Computed values

* α-Al2O3 [R-3c], Ca on Al's site next to a vacancy of O, charge +2, spin 1/2, about C1 symmetry, nucleus: Al with 6 O at 1.84 to 2.02 Å, 2.02 Å from the atom with the most spin: r2SCAN on HSE06 geometries (remark: the isotropic part lacks core polarization) a_iso(²⁷Al) -11.2 MHz, axial part b of the aluminum-27 hyperfine interaction (A∥ = A_iso + 2b) 0.71 MHz